alpha-Al2O3, complex formed by F on the O site and Hf on the Al site, charge -1, spin 1/2, about C1 symmetry, nucleus: F with 1 Al at 1.76 Å and 1 Hf at 2.11 Å, part of the defect, 2.11 Å from the atom with the most spin / r2SCAN on HSE06 geometries (remark: in a test radical the isotropic part was over 25% off the all-electron value) / a_iso(¹⁹F): 118 MHz / ¹⁹F axial hyperfine parameter (A∥ − a_iso)/2: 61.8 MHz
4H-SiC in P63mc, Be on Si's site next to interstitial F, 4H polytype, charge 0, spin 1/2, on the hexagonal site of Si, about Cs symmetry, nucleus: F with 1 C at 1.48 Å and 1 Be at 1.52 Å, part of the defect, 2.29 Å from the atom with the most spin / HSE06 (remark: in a test radical the isotropic part was over 25% off the all-electron value) / a_iso(¹⁹F): 464 MHz / ¹⁹F axial hyperfine parameter (A∥ − a_iso)/2: 37.2 MHz